{"compound": "CdZn₂S₃", "space_group": "Cc, monoclinic", "method": "DFT-r2SCAN", "remark": "signs depend on the cell's orientation", "electrons' part of the Pockels coefficient (r33) [pm/V]": -1.77, "electrons' part of the Pockels coefficient (r21) [pm/V]": -1.29, "electrons' part of the Pockels coefficient (r11) [pm/V]": 1.31, "electrons' part of the Pockels coefficient (r62) [pm/V]": -1.30, "electrons' part of the Pockels coefficient (r23) [pm/V]": 0.92, "electrons' part of the Pockels coefficient (r13) [pm/V]": 0.91}
{"compound": "Hf₂ZrN", "space_group": "Cmmm, orthorhombic", "method": "DFT-r2SCAN", "highest phonon frequency [cm-1]": 616, "mean phonon frequency [cm-1]": 234, "Debye temperature of the mean phonon frequency [K]": 449, "widest phonon gap [cm-1]": 160, "zero point energy [meV/atom]": 43.6, "isochoric specific heat at 298 K [J/(g K)]": 0.189}